First-principles data

Calculations on La2H4Se (space group R-3m) with r2SCAN yield a 4p-projected electron count per Se site in the occupied bands of 4.6 and a Se 4p-band center vs. VBM (occupied states) of -1.79 eV.
Calculations on ScRu4B4 (space group I41/acd, no. 142) with r2SCAN yield a 3d-projected electron count per Sc site in the occupied bands of 1.7, a scandium 3d band centre (filled states only, Fermi level at zero) of -2.19 eV, a 4d-projected electron count per Ru site in the occupied bands of 7.2, a ruthenium 4d band centre (filled states only, Fermi level at zero) of -2.95 eV, a 2p-projected electron count per B site in the occupied bands of 2.4 and a boron 2p band centre (filled states only, Fermi level at zero) of -4.42 eV.
Calculations on VGa (space group P4/mmm, no. 123) with r2SCAN yield a 3d-projected electron count per V site in the occupied bands of 3.9, a vanadium 3d band centre (filled states only, Fermi level at zero) of -2.05 eV, a 4s-projected electron count per Ga site in the occupied bands of 1.1, a gallium 4s band centre (filled states only, Fermi level at zero) of -7.62 eV, a 4p-projected electron count per Ga site in the occupied bands of 2.4 and a gallium 4p band centre (filled states only, Fermi level at zero) of -4.00 eV.
Calculations on SrCuCrTe3 (space group P21/m) with r2SCAN+rVV10 yield a 3d-projected electron count per Cu site in the occupied bands of 9.8, a Cu 3d-band center vs. VBM (occupied states) of -2.76 eV, a 3d-projected electron count per Cr site in the occupied bands of 4.8, a Cr 3d-band center vs. VBM (occupied states) of -2.84 eV, a 5s-projected electron count per Te site in the occupied bands of 1.8 and a Te 5s-band center vs. VBM (occupied states) of -11.69 eV.
Calculations on Y3Rh4In7 (space group C2/m) with r2SCAN yield a 5p-projected electron count per In site in the occupied bands of 2.1 and an indium 5p band centre (filled states only, Fermi level at zero) of -3.11 eV.
Calculations on Ca2YRhO6 (space group P21/c, no. 14) with r2SCAN yield a 4d-projected electron count per Y site in the occupied bands of 1.3, an yttrium 4d band centre (filled states only, Fermi level at zero) of -3.33 eV, a 4d-projected electron count per Rh site in the occupied bands of 6.6, a rhodium 4d band centre (filled states only, Fermi level at zero) of -4.36 eV, a 2p-projected electron count per O site in the occupied bands of 5.0 and an oxygen 2p band centre (filled states only, Fermi level at zero) of -2.84 eV.
Calculations on Sc6CuIn2 (space group P-62m, no. 189) with r2SCAN yield a 5p-projected electron count per In site in the occupied bands of 2.8 and an indium 5p band centre (filled states only, Fermi level at zero) of -1.89 eV.
With r2SCAN+rVV10, we obtain for C14H18O4 (space group P21) a 2p-projected electron count per C site in the occupied bands of 2.7, a C 2p-band center vs. VBM (occupied states) of -5.38 eV, a 1s-projected electron count per H site in the occupied bands of 0.7, a H 1s-band center vs. VBM (occupied states) of -5.46 eV, a 2p-projected electron count per O site in the occupied bands of 4.3 and an O 2p-band center vs. VBM (occupied states) of -4.61 eV.